DFT results

- In₄Ti₇ in R-3m: DFT-LDA (remark: doubtful) maximum local spin moment 0.000 μB
- NiN4H6O4 in C2/m, at 4 GPa: rev-vdW-DF2 (remark: doubtful) reciprocal of the direction-averaged inverse hole effective mass 7.599 m_0